When substitutional Mg replacing one Si atom in the outermost plane of the Si-terminated hexagonal MoSi₂(101̄1) surface is calculated with rev-vdW-DF2, the height of Mg above the clean surface's top atoms is 0.40 Å, the displacement of Mg from the lattice site is 0.41 Å, the distance from Mg to the nearest Si is 2.71 Å, the distance from Mg to the nearest Mo is 2.87 Å, the Bader charge of Mg is 1.28 e and the largest displacement of a host atom is 0.23 Å.